Computed values

formula  space group  system  functional  remark  mean atomic volume [A^3/atom]
orthorhombic GaAl<sub>3</sub>PAsSb<sub>2</sub>  Amm2, orthorhombic  -  HISS  -  25
triclinic Ba<sub>4</sub>As<sub>5</sub>P<sub>7</sub>  P1, triclinic  -  rev-vdW-DF2  -  27
tetragonal HgCa<sub>2</sub>Ge  I4/mmm, tetragonal  -  MS-B86bl  -  26
tetragonal GaCd<sub>2</sub>CuTe<sub>4</sub>  I-42m, tetragonal  -  SevenNet-0 (machine-learned potential)  -  32
monoclinic RuLa<sub>2</sub>KO<sub>6</sub>  C2/m, monoclinic  -  SevenNet-l3i5 (machine-learned potential)  not the ground state  16
tetragonal Mg<sub>4</sub>Na<sub>2</sub>Cs<sub>2</sub>As<sub>3</sub>P  I4mm, tetragonal  at a pressure of 8 GPa  r2SCAN  -  23
cubic RuNb<sub>3</sub>  Fm-3m, cubic  at a pressure of 10 GPa  CHGNet 0.3.0 (machine-learned potential)  -  16
AgAu  Pmma  -  mBEEF  -  17